{"compound": "amorphous InGaZnO4 quenched at 270 K/ps", "system": "Ga atom (bonded to 4 O at 1.80 to 1.91 Å) (the lower in coupling of 2 such), pristine, quenched model 1", "method": "r2SCAN with semicore states", "remark": "such values missed their lab check; a learned potential made the glass; the sign means little, as η is near 1", "C_Q (e²qQ/h) of ⁷¹Ga [MHz]": -19.3}